First-principles data

r2SCAN meta-GGA gives a Mo dopant on a Si site (Mo_Si) in rhodium monosilicide (RhSi) (Pnma, #62) (remark: not checked against measurements) a heat of solution of molybdenum (references: bulk Mo and bulk Si) of 3.59 eV.

PBEsol on r2SCAN geometries predicts that a Cd dopant on a Si site (Cd_Si) in trimolybdenum silicide (Mo₃Si) (Pm3̄n, #223) (rich limits set by the pure elements or spontaneous vacancies, ignoring other compounds) (remark: not checked against measurements) has a defect formation energy of dissolved Cd, Mo-rich chemical potentials, bulk Cd reference of 1.23 eV and a defect formation energy of dissolved Cd, Si-rich chemical potentials, bulk Cd reference of 2.71 eV.

r2SCAN+rVV10 on r2SCAN geometries predicts that an extra Ca atom in borosilicate glass with four B to 15 Si (charge 0, mean over cells' lowest sites) (remark: not checked against measurements; the glass is a bond-switching model) has an insertion energy relative to bulk Ca of -1.02 eV and a solution energy (atomic Ca reference) of -3.25 eV.

r2SCAN meta-GGA predicts that a Ta dopant on a Ru site (Ta_Ru) in Al₃Ru₂ (I4/mmm, #139) (rich limits set by the pure elements or spontaneous vacancies, ignoring other compounds) (remark: not checked against measurements) has a defect formation energy of dissolved Ta, Ru-rich chemical potentials, bulk Ta reference of 1.83 eV and a defect formation energy of dissolved Ta, Al-rich chemical potentials, bulk Ta reference of -0.09 eV.